First-principles data

Calculations on a vanadium dopant on a Cu site in cubic Cu₃N (sublattice concentration 1/24) with BEEF-vdW yield a net spin magnetisation per cell of 2.013 μB and a max. atomic spin moment ms of 1.704 μB.
Calculations on a neutral Al antisite on the As site (Al_As) (next to 1 Al and 3 B) in Al₂GaBAs₄ in R3m (supercell size: 32 atoms) with SOGGA (remark: doubtful: the moment doesn't fit the electron count, so bands are partly filled on this k-mesh) yield a net spin magnetisation per cell of 1.543 μB and a max. atomic spin moment ms of 0.081 μB.
With LDA, we obtain for a P dopant on a S site (P_S) (next to 1 Zn) in In₂Zn₂S₅ in R3m (sublattice concentration 1/20) (remark: doubtful: the moment doesn't fit the electron count, so bands are partly filled on this k-mesh) a net spin magnetisation per cell of 0.561 μB and a max. atomic spin moment ms of 0.248 μB.
With PBEsol+SOC, we obtain for a neutral B vacancy (V_B) (site 2 of 3) in Fe₃B₇O₁₃Cl in R3c (supercell size: 48 atoms) a net spin magnetisation per cell of 26.98 μB, a max. atomic spin moment ms of 3.792 μB and a largest orbital moment magnitude on any atom of 0.122 μB.
Calculations on Ga substituting for Cd (next to 4 Te) in Cd2Zn3S2Te3 in Cm (1 in 6) with r2SCAN (remark: doubtful: the moment doesn't fit the electron count, so bands are partly filled on this k-mesh) yield a net spin magnetisation per cell of 0.778 μB and a max. atomic spin moment ms of 0.174 μB.
With TASK, we obtain for a neutral Zr vacancy (V_Zr) in ZrMg₂O₄ in C2/m (supercell size: 42 atoms) a net spin magnetisation per cell of 4 μB and a max. atomic spin moment ms of 0.724 μB.
With HSE06, we obtain for Sc substituting for Hf in HfMoFe4 in F-43m (1 in 4) (remark: doubtful) a net spin magnetisation per cell of 39.51 μB.
With TASK, we obtain for a neutral interstitial H atom (Hᵢ) in Au₂BaO₂ in I4₁/amd (supercell size: 30 atoms) a net spin magnetisation per cell of 1.008 μB and a max. atomic spin moment ms of 0.237 μB.